Computed values

ScPtP (F-43m, cubic) was studied in r²SCAN+rVV10, where its calculated volume deformation potential a<sub>V</sub> of the bandgap equals -7.69 eV, its pressure derivative of the band gap equals 53.8 meV per GPa and its calculated hydrostatic deformation potential of the lowest direct gap (dE_g^dir/dlnV) equals -7.69 eV. La4BiO4Br (Cmmm) was studied in r2SCAN, where its calculated volume deformation potential a<sub>V</sub> of the bandgap equals -1.46 eV, its pressure derivative of the band gap equals 22.6 meV per GPa and its calculated hydrostatic deformation potential of the lowest direct gap (dE_g^dir/dlnV) equals -2.00 eV. Within r²SCAN+rVV10, MgBe<sub>2</sub>As<sub>2</sub> (P-3m1, trigonal) is found to have a calculated volume deformation potential a<sub>V</sub> of the bandgap of 1.10 eV, a pressure derivative of the band gap of -13.3 meV per GPa and a calculated hydrostatic deformation potential of the lowest direct gap (dE_g^dir/dlnV) of -3.18 eV. Within r²SCAN+rVV10, Mg(SO<sub>3</sub>F)<sub>2</sub>·2H<sub>2</sub>O (P-1, triclinic) is found to have a calculated volume deformation potential a<sub>V</sub> of the bandgap of -1.20 eV, a pressure derivative of the band gap of 80.8 meV per GPa and a calculated hydrostatic deformation potential of the lowest direct gap (dE_g^dir/dlnV) of -1.22 eV. HgAu<sub>2</sub>S<sub>2</sub> (C2/m, monoclinic) was studied in r²SCAN+rVV10, where its calculated volume deformation potential a<sub>V</sub> of the bandgap equals 10.46 eV and its pressure derivative of the band gap equals -324.0 meV per GPa. Within r2SCAN, CsSc2F7 (P4/mmm) is found to have a calculated volume deformation potential a<sub>V</sub> of the bandgap of -1.40 eV, a pressure derivative of the band gap of 24.7 meV per GPa and a calculated hydrostatic deformation potential of the lowest direct gap (dE_g^dir/dlnV) of 0.82 eV. CdI2-type MgI2 (P-3m1) was studied in r²SCAN+rVV10, where its calculated volume deformation potential a<sub>V</sub> of the bandgap equals 2.18 eV, its pressure derivative of the band gap equals -132.6 meV per GPa and its calculated hydrostatic deformation potential of the lowest direct gap (dE_g^dir/dlnV) equals -0.18 eV. Within r²SCAN+rVV10, CuMg2GaS4 (I-4) is found to have a calculated volume deformation potential a<sub>V</sub> of the bandgap of -5.78 eV, a pressure derivative of the band gap of 79.0 meV per GPa and a calculated hydrostatic deformation potential of the lowest direct gap (dE_g^dir/dlnV) of -5.78 eV. Within r2SCAN, Ba4NI2Cl3 (C2) is found to have a calculated volume deformation potential a<sub>V</sub> of the bandgap of 3.80 eV, a pressure derivative of the band gap of -209.2 meV per GPa and a calculated hydrostatic deformation potential of the lowest direct gap (dE_g^dir/dlnV) of 3.54 eV. Si<sub>16</sub>Sb<sub>8</sub>As<sub>30</sub>Te<sub>9</sub> (P-3, trigonal) was studied in r²SCAN+rVV10, where its calculated volume deformation potential a<sub>V</sub> of the bandgap equals 7.83 eV, its pressure derivative of the band gap equals -350.6 meV per GPa and its calculated hydrostatic deformation potential of the lowest direct gap (dE_g^dir/dlnV) equals 7.83 eV.